1. 4H-Ge (space group P6<sub>3</sub>/mmc), -1.2% biaxial strain parallel to (0001): PET-OMat-S (machine-learned potential) softest optical mode frequency at q = 0 (negative if unstable) 47.63 cm^-1
2. indium arsenide InAs (space group C2/m), constrained to the InSb lattice: DFT (PBE) D(E) averaged from about 0.2 eV below to about 0.2 eV above E<sub>F</sub> 0.681 states/eV per atom, average Fermi velocity 7.978 10⁵ m/s
3. hcp Sc (space group P63/mmc), at 3 GPa: DFT (PBE) softest optical mode frequency at q = 0 (negative if unstable) 137.7 cm^-1
4. CrFe2Al (space group Fm-3m): DFT-LDA (remark: doubtful) cell volume per atom 10.6 A^3/atom